Calculated properties

Calculations on AlSi3C3N in P3m1 with DFT-r2SCAN yield a ΔEf of -0.60 eV per atom.
Calculations on Sr2MgH4F2 in C2/m with DFT-r2SCAN yield a ΔEf of -1.64 eV per atom.
With r2SCAN+rVV10, we obtain for Al(CO3)F in P-6 a ΔEf of -2.46 eV per atom.
Calculations on delafossite CuInO2 in R-3m with DFT-r2SCAN yield a ΔEf of -1.33 eV per atom.